Simulation summary

hybrid DFT (HSE06) predicts that an O vacancy with one H inside, in amorphous InTaO (cation ratio In:Ta = 5:1) (Fermi level at the conduction band minimum, against ½O2 and ½H2) (remark: a learned potential made the glass; not checked against measurements; single trapped electrons weren't searched, and may be lower in hybrids) has a standard deviation of the formation energy over sites, charge state +1 of 0.52 eV.
hybrid DFT (HSE06) predicts that Cl on O's site in amorphous In-Ga-Zn oxide (In:Ga:Zn = 3:2:1) (Fermi level at the conduction band minimum, against ½Cl2 and ½O2) (remark: a learned potential made the glass; not checked against measurements) has a standard deviation of the formation energy over sites, charge state +1 of 0.54 eV.
hybrid DFT (HSE06) predicts that H interstitial in amorphous Sn-Zn-O (Sn:Zn = 2:1) (Fermi level at the conduction band minimum, against ½H2) (remark: a learned potential made the glass; not checked against measurements) has a standard deviation of the formation energy over sites, charge state +1 of 0.17 eV and a formation energy standard deviation across sites (charge -1, -1 state restricted to the hydride) of 0.30 eV.
DFT (r2SCAN) predicts that interstitial H in amorphous In-Ga-Sn oxide (In:Ga:Sn = 4:1:1) (Fermi level at the conduction band minimum, against ½H2) (remark: a learned potential made the glass; not checked against measurements; some of its traps are shallow in r2SCAN, and may ionise in a larger cell) has a standard deviation of the formation energy over sites, charge state -1 of 0.60 eV.
HISS gives N on O's site in amorphous Ga-Zn oxide (Ga:Zn = 2:1) (Fermi level at the conduction band minimum, against ½N2 and ½O2) (remark: a learned potential made the glass; not checked against measurements, and a related check on crystals missed) a standard deviation of the formation energy over sites, charge state +1 of 0.37 eV and a standard deviation of the formation energy over sites, charge state -1 of 0.38 eV.
hybrid DFT (HSE06) predicts that Cl on O's site in amorphous In-Ga-Zn oxide (In:Ga:Zn = 1:1:2) (Fermi level at the conduction band minimum, against ½Cl2 and ½O2) (remark: a learned potential made the glass; not checked against measurements) has a standard deviation of the formation energy over sites, charge state +1 of 0.49 eV.
HISS gives vacant O site in amorphous In–Ge oxide (In:Ge = 5:1) (Fermi level at the conduction band minimum, against ½O2) (remark: a learned potential made the glass; not checked against measurements; some of its traps are shallow in r2SCAN, and may ionise in a larger cell; at some sites another trap is over 1 eV lower) a standard deviation of the formation energy over sites, charge state 0 of 0.46 eV.
HSE06 (relaxed in HSE06) gives H interstitial in 1:1:1 (In:Ga:Sn) amorphous In-Ga-Sn oxide (Fermi level at the conduction band minimum, against ½H2) (remark: a learned potential made the glass; not checked against measurements) a standard deviation of the formation energy over sites, charge state +1 of 0.27 eV and a formation energy standard deviation across sites (charge -1, -1 state restricted to the hydride) of 0.33 eV.